{"compound": "Ti2NbAuC", "space_group": "P4/mmm", "method": "r2SCAN", "bare intraband plasma frequency ħω_p [eV]": 2.83, "minimum unscreened ħω_p over polarizations [eV]": 2.58, "lowest plasmon excitation energy [eV]": 11.10, "opaque-surface solar absorptance α_sol [%]": 47, "T_vis of a 10 nm film [%]": 17, "spectral width of the indefinite-permittivity range [eV]": 0.00}
{"compound": "Zr2Cr3Si", "space_group": "Cmcm", "method": "r2SCAN", "plasma energy [eV]": 2.35, "rms Fermi velocity ⟨v_F²⟩^(1/2) [×10⁵ m/s]": 2.25, "λ × ρ_0 [×10⁻¹⁶ Ω m²]": 21.5, "minimum plasma energy ħω_p [eV]": 1.54, "ħω_p (max) [eV]": 2.76, "ρ_0λ along the best axis [×10⁻¹⁶ Ω m²]": 16.0}